Calculated properties

r2SCAN+rVV10 run on (BrF4)(AsF6) [No. 2] finished: 4s orbital population per As atom (occupied states) = 0.6, As 4s-band center vs. VBM (occupied states) = -8.39 eV, 4p orbital population per As atom (occupied states) = 0.9, As 4p-band center vs. VBM (occupied states) = -4.48 eV, 4p orbital population per Br atom (occupied states) = 2.1, Br 4p-band center vs. VBM (occupied states) = -7.18 eV
r2SCAN run on Cu2Ag3Zn4 [C2/m] finished: 3d orbital population per Cu atom (occupied states) = 9.8, mean energy of the filled copper 3d states measured from the Fermi level = -3.06 eV, 4d orbital population per Ag atom (occupied states) = 9.9, mean energy of the filled silver 4d states measured from the Fermi level = -5.31 eV, 3d orbital population per Zn atom (occupied states) = 10, mean energy of the filled zinc 3d states measured from the Fermi level = -7.77 eV
r2SCAN run on La12Ni6P [No. 204] finished: 5d orbital population per La atom (occupied states) = 2.3, mean energy of the filled lanthanum 5d states measured from the Fermi level = -1.70 eV, 4f orbital population per La atom (occupied states) = 0.2, mean energy of the filled lanthanum 4f states measured from the Fermi level = -1.49 eV, 3d orbital population per Ni atom (occupied states) = 8.8, mean energy of the filled nickel 3d states measured from the Fermi level = -2.17 eV
r2SCAN+rVV10 run on C10H14B2Cl4N2O4Pt [No. 2] finished: 2p orbital population per N atom (occupied states) = 3.4, N 2p-band center vs. VBM (occupied states) = -7.56 eV, 1s orbital population per H atom (occupied states) = 0.6, H 1s-band center vs. VBM (occupied states) = -6.99 eV, 5d orbital population per Pt atom (occupied states) = 8.6, Pt 5d-band center vs. VBM (occupied states) = -1.57 eV
r2SCAN run on Pd6Cu5Bi [No. 65] finished: 6p orbital population per Bi atom (occupied states) = 3.2, mean energy of the filled bismuth 6p states measured from the Fermi level = -4.58 eV
r2SCAN run on CaCo4Sn2Ge4 [No. 121] finished: 4s orbital population per Ge atom (occupied states) = 1.5, mean energy of the filled germanium 4s states measured from the Fermi level = -9.02 eV, 4p orbital population per Ge atom (occupied states) = 2.9, mean energy of the filled germanium 4p states measured from the Fermi level = -3.72 eV
r2SCAN run on Ba3WO5Br2 [No. 63] finished: 4p orbital population per Br atom (occupied states) = 5.8, Br 4p-band center vs. VBM (occupied states) = -1.44 eV
r2SCAN run on La3Fe13B2 [No. 191] finished: 2p orbital population per B atom (occupied states) = 2.8, mean energy of the filled boron 2p states measured from the Fermi level = -3.65 eV
r2SCAN run on yttrium orthovanadate [No. 63] finished: 4d orbital population per Y atom (occupied states) = 1.1, Y 4d-band center vs. VBM (occupied states) = -2.53 eV, 3d orbital population per V atom (occupied states) = 2.9, V 3d-band center vs. VBM (occupied states) = -2.91 eV, 2p orbital population per O atom (occupied states) = 4.8, O 2p-band center vs. VBM (occupied states) = -1.84 eV
r2SCAN+rVV10 run on C14H14BrNO2 [Cc] finished: 2p orbital population per C atom (occupied states) = 2.8, C 2p-band center vs. VBM (occupied states) = -4.28 eV, 1s orbital population per H atom (occupied states) = 0.7, H 1s-band center vs. VBM (occupied states) = -5.01 eV, 2p orbital population per O atom (occupied states) = 4.6, O 2p-band center vs. VBM (occupied states) = -2.85 eV
r2SCAN+U run on CdMoO2(PO4) [No. 14] finished: 4d orbital population per Cd atom (occupied states) = 9.9, Cd 4d-band center vs. VBM (occupied states) = -6.90 eV, 4d orbital population per Mo atom (occupied states) = 3.5, Mo 4d-band center vs. VBM (occupied states) = -4.10 eV, 3p orbital population per P atom (occupied states) = 1.0, P 3p-band center vs. VBM (occupied states) = -5.88 eV
r2SCAN run on La2Ru2Al [No. 64] finished: 3p orbital population per Al atom (occupied states) = 1.9, mean energy of the filled aluminum 3p states measured from the Fermi level = -2.52 eV
r2SCAN run on TlHfTaO6 [No. 102] finished: 5d orbital population per Ta atom (occupied states) = 2.3, Ta 5d-band center vs. VBM (occupied states) = -3.79 eV, 2p orbital population per O atom (occupied states) = 4.9, O 2p-band center vs. VBM (occupied states) = -2.41 eV
r2SCAN run on Gd3InS6 [No. 58] finished: 3p orbital population per S atom (occupied states) = 4.7, S 3p-band center vs. VBM (occupied states) = -2.18 eV
r2SCAN run on La2Y2Mg [No. 12] finished: 5d orbital population per La atom (occupied states) = 2.6, mean energy of the filled lanthanum 5d states measured from the Fermi level = -0.99 eV, 4f orbital population per La atom (occupied states) = 0.1, mean energy of the filled lanthanum 4f states measured from the Fermi level = -0.50 eV, 4d orbital population per Y atom (occupied states) = 2.0, mean energy of the filled yttrium 4d states measured from the Fermi level = -0.85 eV
r2SCAN run on LaHfN2 [No. 166] finished: 5d orbital population per La atom (occupied states) = 1.7, mean energy of the filled lanthanum 5d states measured from the Fermi level = -2.91 eV, 4f orbital population per La atom (occupied states) = 0.2, mean energy of the filled lanthanum 4f states measured from the Fermi level = -2.57 eV, 5d orbital population per Hf atom (occupied states) = 2.0, mean energy of the filled hafnium 5d states measured from the Fermi level = -4.01 eV